{"formula": "Au₈NbTi", "sg": "P4/m", "xc": "SevenNet-l3i5 (machine-learned potential)", "ΔH_f [eV/atom]": -0.17}
{"formula": "GaBeSiN₃", "sg": "Cc", "xc": "RPA@r2SCAN", "ΔH_f [eV/atom]": -1.07}
{"formula": "beta-HCoO₂", "xc": "HSE06", "remark": "doubtful: it includes the strain energy of another functional's geometry", "ΔH_f [eV/atom]": -1.28}
{"formula": "Al₄RhRu₃", "sg": "P4/mmm", "xc": "PBEsol", "ΔH_f [eV/atom]": -0.77}